Calculated properties

Task: estimate the r2SCAN meta-GGA result for ZnKP(11-20) surface (P6₃/mmc) (t_film = 6.1 Å).
Answer: surface energy 0.62 J/m2

Q: What does SCAN+rVV10 give for AgNCO (R-3) (remark: doubtful: it includes the strain energy of another functional's geometry)?
A: The formation energy is 0.37 eV/atom.

Task: estimate the HSE06 hybrid DFT result for Cu substituting for Au (site 1 of 2) in BaLaAu4 (I-4m2) (1 in 20).
Answer: density of states within about 0.4 eV of the Fermi level 0.439 states/eV per atom

Q: What does r2SCAN+rVV10 give for the point defect Se_Cu in tetragonal CuSrO₂ (1 out of 8)?
A: The density of states within about 0.4 eV of the Fermi level is 0.221 states/eV per atom.

Task: estimate the DFT-LDA result for the point defect In_Mg in Ag₅MgCa₄ (P4/mmm) (1 out of 4).
Answer: density of states within about 0.4 eV of the Fermi level 0.549 states/eV per atom

Task: estimate the r2SCAN+rVV10+SOC result for a neutral Ge vacancy in Sc4GeS2 (P21/m) (28-atom cell, from the pure elements) (remark: doubtful: it includes the strain energy of another functional's geometry).
Answer: formation energy 3.09 eV

Q: What does vdW-DF3-opt1 give for W₃TaSSe₇ (P3m1)?
A: The density of states within about 0.4 eV of the Fermi level is 0.215 states/eV per atom.

Q: What does r2SCAN+rVV10 give for Cu₂Rh₄Sc₂B (I4/mmm)?
A: The density of states within about 0.4 eV of the Fermi level is 0.334 states/eV per atom.